DFT results

When Fe on Ge's site in rutile GeO2 [P42/mnm] is calculated with r²SCAN, the shortest Fe–O separation, defect charge +1 is 1.84 Å, the off-center displacement of Fe (charge state +1) is 0.00 Å, the shortest Fe–O separation, defect charge 0 is 1.87 Å, the off-center displacement of Fe (charge state 0) is 0.00 Å, the shortest Fe–O separation, defect charge -1 is 1.96 Å and the off-center displacement of Fe (charge state -1) is 0.00 Å. When α-Ga2O3 (R-3c) with F on 4.17% of the O sites (2.6×10²¹ cm⁻³) (periodic array of neutral dopants, at the undoped r2SCAN lattice, no spin-orbit coupling) is calculated with LAK on r²SCAN geometries (remark: the same calculation in HSE06 missed its lab check), the computed band gap change of the undoped host at the same electron concentration in a jellium background is -0.030 eV, the optical mass of the pristine host at the same free-electron density with compensating jellium is 0.532 m₀ and the unscreened Drude plasma energy with the dopants replaced by jellium at the same free-electron density is 2.59 eV. When an O atom (bonded to 2 In and 2 Zn; 3.17 Å from the defect) at interstitial H (charge +1; as a hydroxyl; nearest metals In at 2.6 Å, In at 2.6 Å, In at 2.8 Å, Zn at 2.9 Å and Zn at 3.1 Å) in amorphous InZnO_x (In/Zn = 1/1) is calculated with LAK on r²SCAN geometries (remark: such values missed their lab check; a learned potential made the glass), the ¹⁷O QCC (C_Q) is -2.53 MHz. We ran r²SCAN on HSE06 geometries on the Ti_Si-Si_C associate in 4H-SiC [P6₃mc, #186] (4H polytype, charge +1, spin 1/2, on the quasi-cubic site of C and the quasi-cubic site of Si, about C3v symmetry, nucleus: Si with 4 C at 1.88 to 2.00 Å, 6.66 Å from the atom with the most spin) and found that its atomic spin population (Voronoi partitioning) is 0.013 electrons. We ran PBEsol on the band of the rock of SiH2 bonded to C and Ge (mixed with the rock of CH3 bonded to Si; one mode per cell) at the reacting site after the step SiH3CH3(g) → SiH2CH3* + H* (at the two atoms of one dimer (bare Ge and bare Ge)) on clean Ge(001)-2×1 (2.6 nm² cell) (remark: the product may have lower forms) and found that its harmonic vibrational frequency is 413 1/cm. We ran HSE06 on r²SCAN geometries on AlAs [F-43m] (under a constant hydrostatic tension of 2 GPa, in shear on (111) along [11-2], other stresses relaxed, stress and strain counted from the hydrostatic state) (remark: on a coarse k-mesh that may miss the band edges) and found that its Eg at the highest stress reached with r2SCAN is 0.00 eV. We ran HISS on oxygen interstitial near the heterointerface of an amorphous HfO₂ film on amorphous InGaZn₄O₇ (0.1 Å into the amorphous HfO2 from interface 2, bonded to 1 O at charge +2, bonded to 2 Hf + 1 In at charge -2) (remark: one site in one model; shallow levels aren't counted; the defect moves or rebonds away from this site) and found that its stable charge state at the VBM of amorphous InGaZn₄O₇ is 2 e and its stable charge state at the CBM of amorphous InGaZn₄O₇ is -2 e. When the product complex of the gas-phase abstraction Sc(N(CH3)2)3 + O → Sc(CH3NCH2)(N(CH3)2)2 + OH (triplet) is calculated with PBE0-D3(BJ)//ωB97X-D3(BJ) (remark: not checked against measurements), the enthalpy relative to the separated reactants at 298 K is -390.1 kJ mol⁻¹. We ran ωB97X-D3(BJ) on the gas-phase protolysis Mo((CH3)3CN)2(N(CH3)2)2 + N2H4 → Mo((CH3)3CN)2(N(CH3)2)(NH2NH) + HN(CH3)2 and found that its reaction entropy ΔSr (298 K, 1 bar) is 3.5 J/(mol K) and its ΔZPVE from reactants to products is 1.6 kJ mol⁻¹. We ran harmonic transition-state theory on RPBE//rev-vdW-DF2 on the reaction Pt(CH3)3(Cp)* → Pt(CH3)2(Cp)* + CH3* on Si-terminated PtSi(011) (axes b < a < c) precovered with 17.7 Pt per nm² (1.58 nm² cell) (remark: the barrier may be far too high, as the path may not begin at the reactant's lowest pose; may be too fast, as any rise to the separated fragments isn't counted) and found that its reactive sticking coefficient at 300 °C (log10) is -15.1. We ran r²SCAN on the Cl-O pair (Cl off-centre on a vacant Ir site and O off-centre on a vacant Ir site) in Ir (iridium) [#225] (108 sites, Cl–O distance 2.69 Å, site-to-site distance 2.72 Å, zero shared host neighbours, Cl 4-fold and O 3-fold coordinated by Ir) (remark: this method missed its lab check on indium's pairs in Cu and Ag; may include binding to the vacancies beside the guests; the interaction reaches far, so further shells and periodic images may matter) and found that its binding energy of the complex (positive if association is favoured) is 1.935 eV. We ran DD-PBE0 on HSE06 geometries on the Zn_Y defect in cubic Y₂O₃ (charge +1, spin 1, on the Y site with 6 O at a mean 2.28 Å, about C2 symmetry, nucleus: Y with 6 O at 2.21 to 2.34 Å, 2.34 Å from the atom with the most spin, mean of 2 alike) (remark: a lower, rearranged state exists) and found that its atomic spin population (Voronoi partitioning) is -0.007 electrons.